Computed values

A surface N atom (bonded to 2 H and N; 0.6 Å below the adsorbate-free surface's top heavy atom) beside reacted XeF2 (split into Xe (with no bond to the surface), F (with no bond to the surface) and F (on Si)) on β-Si3N4(0001) with 6.0 NH2 and 6.0 NH per nm² (coverage 0.67 per nm²) was studied in r2SCAN ΔSCF on r2SCAN+rVV10 geometries (remark: its lab check passed, but had no case like this; other products may be lower), where its core-level N 1s binding energy (from the vacuum level of the adsorbate-free surface, calibrated to one measured line) equals 404.43 eV, its core-level N 1s binding-energy shift (relative to the substrate's own line) equals 4.01 eV, its initial-state part of the N 1s shift (relative to the substrate's own line) equals 3.24 eV and its final-state (screening) part of the N 1s shift (relative to the substrate's own line) equals 0.77 eV.
An N atom (in C7H13HfN2; bonded to 2 C and Hf; accepting an H bond from O) of the adsorbed product of the step O-Hf(C5H5)(NMe2)2* + NH3 → O-Hf(C5H5)(NH2)(NMe2)* + HNMe2 (earlier: HfCp(NMe2)3 binds at O-H and loses NMe2 as HNMe2) on α-cristobalite SiO2(101) with 4.9 single silanols per nm² (coverage 0.61 per nm²) was studied in PBEsol ΔSCF on r2SCAN+rVV10 geometries (remark: its lab check passed, but had no case like this; the product may have lower forms), where its core-level N 1s binding energy (from the vacuum level of the adsorbate-free surface, calibrated to one measured line) equals 403.73 eV.